r²SCANh gives Bi11Sc12TaO48 [C2, No. 5] a V/N of 12 A^3/atom.